First-principles data

When Mn4Fe3ZnC2 (Pmmm) is calculated with r2SCAN meta-GGA, the calculated Eg is 0.00 eV.